{"formula": "As dangling bond (backed by one As, one Ga and one In) with added OH near the interface of Al2O3 on As-terminated In0.5Ga0.5As(001)", "case": "at a depth of 0.9 Å in In0.5Ga0.5As, measured from interface 1 between its upper As-terminated (001) face and Al2O3", "xc": "r2SCAN meta-GGA", "remark": "one site in one model; one charge is only metastable; a lower structure may be missing; the passivant also bonds to other atoms; the passivant doesn't stay bonded at the defect; the defect moves or rebonds away from this site; a nearby site is lower; a lower state of another sort isn't counted; the same calculation in HSE06 missed its lab check", "ε(0/-1) − E_VBM, In0.5Ga0.5As [eV]": -0.46}